Computed values

We ran rev-vdW-DF2 on the OH* adlayer on Sc–Si-terminated ScSi(010) (axis lengths c < a < b) (supercell area of 1.16 nm²) (remark: not checked against measurements) and found that its E_form per adsorbate (mean, 0.9 nm⁻², reference states H2O(g), H2(g)) is -1.81 eV and its E_form per adsorbate (mean, 3.4 nm⁻², reference states H2O(g), H2(g)) is -1.86 eV.
We ran PBE0-D3(BJ)//ωB97X-D3(BJ) on the reaction CH2FCH2(g) → CH2F(g) + CH2(g) (parent molecule: 2-fluoroethyl radical) (remark: not checked against measurements) and found that its bond cleavage energy at 0 K is 4.25 eV.
When Mo substituting for Al at the Σ5 (310)[001] symmetric tilt grain boundary in CsCl-type NiAl (1.29 solute atoms per nm²) is calculated with r2SCAN, the shortest molybdenum-nickel distance is 2.60 Å, the shortest molybdenum-aluminum distance is 2.77 Å and the GB expansion along the plane normal, referenced to the clean GB is 0.02 Å.
When a Ge atom (bonded to 4 C) of gaseous tetraethylgermane (GeEt4) (isolated-molecule calculation) is calculated with HSE06 ΔSCF on r2SCAN+rVV10 geometries (remark: a 3p hole stands in for the 3d one), the Ge 3d5/2 binding energy (referenced to the vacuum level, calibrated to one measured line) is 34.96 eV and the ΔBE(Ge 3d5/2) vs. gas-phase GeH4 (reference Ge bonded to 4 H) is -1.89 eV.
When antipolar orthorhombic (Pbca) ZrO2 with Ce on 18.8% of the cation sites (stress-free, one quasi-random Zr26Ce6O64 cell) is calculated with r2SCAN+rVV10, the average Bader charge of Ce is 2.41 e, the average Bader charge of Zr is 2.69 e and the average Bader charge of O is -1.32 e.
When the dissociation of Al(Me-amd)I* into Al(Me-amd)* and I* on Al/Sc-terminated Al3Sc(111) (Me-amd: N,N'-dimethylacetamidinate) is calculated with r2SCAN+rVV10//rev-vdW-DF2 (remark: this method puts whole depositions too far uphill), the reaction energy relative to isolated adsorbed species, without coadsorbate interactions is -0.04 eV.
We ran HSE06 on r2SCAN geometries on an O atom (bonded to 1 Ga and 3 Zn; 3.42 Å from the defect) at an O vacancy (charge +2; the missing O was bonded to 2 In and 1 Ga; nearest metals In at 2.5 Å, In at 2.6 Å, Ga at 2.6 Å, Ga at 3.2 Å and Zn at 3.2 Å) in amorphous phase of InGaZnO4 (3 K/ps quench) (remark: such values missed their lab check; a learned potential made the glass) and found that its ¹⁷O QCC (C_Q) is -2.40 MHz.
When the product complex (PC) for TaF5 + HI → TaF4I + HF (protolysis, gas phase) (calculated as a singlet) is calculated with r2SCAN-D4//ωB97X-D3(BJ) (remark: not checked against measurements), the enthalpy change from the free reactants at 298 K is 15.3 kJ/mol.
When monoclinic (P21/c) Hf0.75Zr0.25O2 with Sc on 6.25% of the cation sites and compensating vacancies on 1.56% of the O sites (stress-free, one quasi-random Hf23Zr7Sc2O63 cell) is calculated with PBEsol (remark: not checked against measurements), the mean optical dielectric constant is 4.99.
We ran HSE06 ΔSCF on r2SCAN+rVV10 geometries on a surface O atom (bonded to 3 Ti; 2.0 Å below the surface's top heavy atom; one of 6 alike) of fluorinated anatase TiO2(101), with 5.2 terminal F and 5.2 bridging F per nm² (remark: its lab check passed, but had no case like this) and found that its O 1s binding energy (referenced to the vacuum level, calibrated to one measured line) is 537.67 eV and its O 1s binding energy shift relative to the substrate peak is 0.14 eV.
We ran scalar-relativistic r2SCAN on an isolated neutral Cr–Os atom pair (lowest electronic state found, relative to the separated-atom limit) (remark: not checked against measurements) and found that its V(r = 0.3 Å) is 10084.1 eV, its V(r = 0.35 Å) is 6712.2 eV, its V(r = 0.4 Å) is 4561.3 eV, its V(r = 0.45 Å) is 3183.6 eV, its V(r = 0.5 Å) is 2284.4 eV and its V(r = 0.6 Å) is 1242.6 eV.
When the gas-phase dissociation Si(NMe2)3(OH) → Si(NMe2)3 + OH is calculated with r2SCAN-D4//ωB97X-D3(BJ) (remark: not checked against measurements), the bond cleavage energy at 0 K is 5.44 eV.
When the (211) surface plane of calcium difluoride (CaF2) [#225] (cubic fluorite, top and bottom both Ca+F terminated, layer spacing 1.11 Å at the cleavage plane, slab thickness 15.5 Å, 1×1 cell, relaxed, Ca site at depth 0.92 Å relative to the top atom) is calculated with r2SCAN (remark: may depend on the slab's thickness), the outward displacement from the ideal bulk position is 0.12 Å, the displacement parallel to the surface from the ideal bulk site is 0.27 Å, the net Bader charge is 1.69 e and the shortest calcium-fluorine distance is 2.216 Å.
We ran HSE06 on r2SCAN+rVV10 geometries on layered hexagonal (held flat) Al0.83Sc0.17N with compensating vacancies on 4.17% of the cation sites and compensating vacancies on 4.17% of the N sites (stress-free, Al38Sc8N46 SQS supercell, one configuration) (remark: not checked against measurements) and found that its energy difference from the wurtzite phase, E − E_wurtzite is 77.0 meV per formula unit.
We ran LC-ωPBE-D3(BJ)/SMD//B3LYP-D4 on the aqueous cleavage of the Si-N bond of SiF3-NHSi(OH)3 (a cluster model of silicon nitride) by OH⁻ (3 further explicit waters, etchant at 1 mol/L, associative path) (remark: this method missed its lab check; ωB97M-V's Si-N barriers are far below those from measured etch rates) and found that its activation free energy at 25 °C (largest rise from the reactants or any earlier minimum) is 61.3 kJ/mol and its log10 of the reaction rate per bond in 1/s from the Eyring equation at 25 °C with 1 M etchant is 2.1.
When interstitial Cl in MgAl2O4 spinel [Fd-3m] (in the growth that favours it most, with chemical potentials relative to the elements of -1.2 eV for Cl) is calculated with r2SCAN with HSE06 band edges (remark: a lower state may be missing; not converged with the cell's size; not checked against measurements), the formation energy in the +2 charge state with the Fermi level at the valence band maximum is 3.22 eV and the formation energy in the +1 charge state with the Fermi level at the valence band maximum is 4.03 eV.
We ran LAK on r2SCAN geometries on an In atom (neighbours O at 2.12, 2.19, 2.20, 2.20, 2.24 and 2.33 Å; nearest metal Zn at 2.96 Å; 4.71 Å from the defect) at an O vacancy holding two H (charge +1; as two H on metals; the missing O was bonded to 4 Zn; nearest metals Zn at 1.7 Å, Zn at 2.0 Å, Zn at 2.5 Å, Zn at 3.2 Å and Zn at 3.5 Å) in amorphous In-Zn-O with In:Zn = 1:3 (remark: a learned potential made the glass; the structure isn't a minimum in HSE06; this form is never the stable one in HSE06) and found that its s contribution to the local spin moment in the PAW sphere is -0.001 electrons, its p spin population ρ_p inside the atom's PAW sphere is -0.001 electrons and its on-site d spin population (PAW sphere) is 0.000 electrons.
When amorphous In-Ga-Zn oxide (In:Ga:Zn = 5:1:6) is calculated with r2SCAN (remark: a learned potential made the glass; not checked against measurements), the mean conduction-band effective mass is 0.204 m_0.
When a Zn atom (bonded to 4 O; 3.34 Å from the defect) at interstitial H (charge -1; as a hydroxyl; nearest metals Zn at 2.3 Å, Zn at 2.3 Å, Ga at 2.5 Å, Ga at 2.8 Å and In at 3.0 Å) in a-In–Ga–Zn–O with cation ratio In:Ga:Zn = 1:1:2 is calculated with r2SCAN (remark: such values missed their lab check; a learned potential made the glass; metals trap two of the electrons, and in HSE06 such forms are almost never as stable as charge +1), the ⁶⁷Zn quadrupole coupling constant (C_Q) is 33.0 MHz and the quadrupolar asymmetry is 0.17.
When an ordered monolayer of the phosphonic acid C11H23O3P (R-PO(OH)2 → RPO3H* + ½ H2, R = undec-10-enyl) on bare (110)-oriented molybdenum surface (2-molecule cell, 4.09 molecules/nm²) is calculated with rev-vdW-DF2 (remark: not checked against measurements), the per-molecule reaction energy ΔE_r (from the uncoated surface and gaseous reactant, ΔE_r < 0 favorable) is -3.55 eV, the reaction energy per unit area relative to the uncoated surface and gas-phase molecules (negative = favorable) is -14.5 eV/nm² and the bare-substrate work function is 4.83 eV.
When the gas-phase abstraction SiH(N(CH3)2)3 + H → Si(N(CH3)2)3 + H2 is calculated with ωB97X-D3(BJ), the length of the reacting Si–H bond in the first reactant is 1.49 Å, the Mayer bond order of the reacting Si-H bond in the first reactant is 0.97 and the Hirshfeld charge of Si in the first reactant is 0.41 e.
When Si self-diffusion along the Σ5 (210)[001] symmetric tilt grain boundary in diamond-cubic Si (q = 0) is calculated with r2SCAN (remark: not checked against measurements; a lower path may exist), the Si vacancy migration energy along [001] is 1.81 eV, the Si vacancy migration energy along [1-20] is 2.01 eV, the self-interstitial migration barrier along [001] (Si) is 0.71 eV and the self-interstitial migration barrier along [1-20] (Si) is 0.78 eV.
When the reaction O-[C4H12NSi]* + TiCl4 → O-TiCl3* + [C4H12NSi]Cl at a full inhibitor layer of bis(dimethylamino)dimethylsilane (bound by SiMe2(NMe2)2 + H* → SiC4H12N* + C2H7N; 2.1 per nm²), less one molecule per cell, on amorphous SiO2 with 4.1 OH/nm² (in-plane cell area 1.45 nm², pressure of the gas 10 Pa) is calculated with transition-state theory on optB88-vdW//r2SCAN+rVV10 (remark: not checked against measurements; one patch of a glass that a learned potential made; the reference layer relaxed to a lower form; the slab has a lower form; with estimated vibrations), the log10 of the net turnover frequency in s⁻¹ at 150 °C, neglecting competing reactions is -13.1, the log10 of the net turnover frequency in s⁻¹ at 250 °C, neglecting competing reactions is -10.6 and the log10 of the net turnover frequency in s⁻¹ at 350 °C, neglecting competing reactions is -8.9.
We ran LDA on perovskite NdScO3 (stress-free, space group Pnma, pseudocubic axes a ≤ b ≤ c) (remark: not checked against measurements) and found that its average inter-octahedral bond angle at the shared anions is 145.5 deg and its largest absolute difference between a cell angle and 90° is 2.3 deg.
When the step edge parallel to [0001] between (10-10) terraces of elemental ruthenium (Ru) [#194] ((3-1-20) vicinal slab, no reconstruction, step height 1 layer, terrace width 6.7 Å, short first interlayer spacing on the terrace, lowest-energy step-edge termination (PBEsol), minimum coordination number 7 at Ru, evaluated at the Ru site of coordination number 10 within 3.15 Å) is calculated with PBEsol, the outward relaxation perpendicular to the vicinal surface relative to the bulk-terminated position is -0.03 Å, the average change from bulk in the lengths of bonds to neighboring atoms is -1.1 % and the occupied d-band center relative to the Fermi level is -3.14 eV.
When an unsupported (110) nanosheet comprising 8 cationic layers of orthorhombic Pca21-ZrO2 (polar axis along c, in-plane lattice parameters relaxed, areas refer to the as-cut cell, clean surfaces) is calculated with one-shot HSE06 on r2SCAN+rVV10 orbitals and geometries (remark: not checked against measurements; the k-mesh can miss a band edge), the mean electron affinity χ of the two faces, referenced to the bulk conduction band minimum is 1.31 eV.
When volume diffusion of oxygen in rhodium is calculated with PBEsol (remark: the same calculation in r2SCAN missed its lab check), the ΔE_sub of O relative to the most stable O state there is 0.25 eV and the relative stability of the O interstitial (energy above the lowest-energy O state there) is 0.00 eV.
When an O atom (bonded to 2 In and 2 Zn; 2.77 Å from the defect) at an O vacancy (charge 0; the missing O was bonded to 2 In and 1 Ga; nearest metals Ga at 1.4 Å, In at 1.8 Å, In at 2.3 Å, Zn at 2.7 Å and Zn at 3.4 Å) in a-In–Ga–Zn–O with cation ratio In:Ga:Zn = 4:2:3 is calculated with HSE06 on r2SCAN geometries (remark: such values missed their lab check; a learned potential made the glass), the ¹⁷O QCC (C_Q) is 2.28 MHz.
We ran r2SCAN on the asymmetric 61.9° grain boundary (1 -5 5)/(-7 -1 1) (Σ17) in CsCl-type RhAl and found that its largest interstitial site radius, center to nearest nucleus is 2.06 Å.
When the reaction Ta(N(CH3)2)4(NH)* → Ta(N(CH3)2)3(NH)* + N(CH3)2* on N-terminated ε-TaN(10-11) is calculated with harmonic transition-state theory on rev-vdW-DF2 (remark: this method missed its lab check on barriers; no saddle, as the path falls straight to the products), the log10(k_f/s⁻¹) at 200 °C is 9.8, the log10(k_f/s⁻¹) at 300 °C is 10.4, the log10(k_f/s⁻¹) at 400 °C is 10.8 and the 300 °C reverse rate constant per site at unit coverages, log10(k/s⁻¹) is -8.6.
When the CH3C(N)NCCH2 adsorbate on Cu(111) is calculated with optB88-vdW//rev-vdW-DF2 (remark: the same calculation in rev-vdW-DF2 missed its lab check), the ΔE_f (vs. CH4(g), NH3(g), H2(g)) is 6.20 eV.
When V_Ge in diamond-cubic germanium [#227] (total magnetic moment 1 μB for q = -3 and 0 μB for q = -4) is calculated with HISS, the total mass-weighted distortion ΔQ (-3/-4) is 2.56 amu^½ Å and the largest atom displacement on changing charge state, -3/-4 is 0.12 Å.